{"compound": "bulk SiGe (F-43m) in which 3.12% of the germanium sites are occupied by bismuth (impurity density 7.3×10²⁰ cm⁻³)", "system": "ordered alloy supercell, periodic charge-neutral doping, pristine r2SCAN lattice constants, SOC not included", "method": "DFT (r2SCAN)", "remark": "the same calculation in HSE06 missed its lab check", "height of the Fermi level above the valence band top [eV]": 0.937, "m*_e,opt [m_e]": 0.362, "unscreened Drude plasma energy [eV]": 1.67}
{"compound": "InGaZnO₄ (space group R3m) doped with 3.1×10²¹ cm⁻³ Sn on 25% of the In sites", "system": "crystalline, Ga and Zn in distinct layers, ordered neutral dopants, lattice constants fixed at pristine r2SCAN values, SOC neglected", "method": "DFT (r2SCAN)", "remark": "the same calculation in HSE06 missed its lab check; the Fermi level is uncertain", "height of the Fermi level above the valence band top [eV]": 3.436, "increase in the optical absorption threshold energy [eV]": 1.691}
{"compound": "InGaZnO₄ (space group R3m) doped with 3.1×10²¹ cm⁻³ Sn on 25% of the Ga sites", "system": "crystalline, Ga and Zn in distinct layers, ordered neutral dopants, lattice constants fixed at pristine r2SCAN values, SOC neglected", "method": "TASK on r2SCAN geometries", "remark": "the same calculation in HSE06 missed its lab check; the Fermi level is uncertain", "height of the Fermi level above the valence band top [eV]": 3.949, "increase in the optical absorption threshold energy [eV]": 1.287}
{"compound": "β-phase Ga₂O₃ (C2/m) doped on Ga sites to Ge/(Ge + Ga) = 2.5 at.% (9.5×10²⁰ Ge atoms/cm³)", "system": "periodic neutral impurity centers of C_1h symmetry, 4 O in the first coordination shell, pristine r2SCAN lattice vectors, non-SOC calculation", "method": "HSE06 on r2SCAN geometries", "remark": "this method missed its lab check; another form is close in energy, and other methods may prefer it", "height of the Fermi level above the valence band top [eV]": 5.044, "increase in the optical absorption threshold energy [eV]": 0.907, "m*_e,opt [m_e]": 0.405, "unscreened Drude plasma energy [eV]": 1.80}